Computed values

Compound, Symmetry, Case, Theory, Result, observed
Ba1 Mo2 O6, No. 162, -, DFT (PBEsol), net magnetization 0.21 μB per atom, -
Ba1 Pd1 Sr3(100) slab, No. 107, 9.1-Å-thick slab, r2SCAN+SOC, density of states within about 0.2 eV of the Fermi energy 0.695 states/eV per atom, -
Cd1 K2 S4 Sn1(100) slab, No. 121, 15.4-Å-thick slab, HSE06 hybrid DFT, nearest-neighbor distance averaged over all atoms 2.648 Å; z_max − z_min of the slab's atomic positions 14.40 Å; minimum atomic pair distance r_min 2.399 Å, -
Ni2 Sc1 Ti1, No. 123, -, r2SCAN meta-GGA, cell length a 3.025 Å; unit-cell edge length c 6.369 Å; density 5.988 g cm⁻³; nearest-neighbor distance averaged over all atoms 2.601 Å; minimum atomic pair distance r_min 2.527 Å, -
Cu4 Si2 Ti3, No. 189, "neutral Ti vacancy, 27 atoms per supercell", HSE06 hybrid DFT, density of states within about 0.4 eV of the Fermi energy 0.374 states/eV per atom, -
Au3 Ca1 Sn3, No. 11, -, HSE06 hybrid DFT, calculated band gap Eg 0.00 eV, -
Ti4PbSiN2, P2/m, -, HSE06 hybrid DFT, volume 13.6 Å3/atom, -
Si, C2/m, "(010) surface, 7.7 Å film, hydrogen-capped", HISS, calculated direct band gap 3.233 eV, bulk Si (phase not stated): smallest direct gap 3.4 eV (4 K)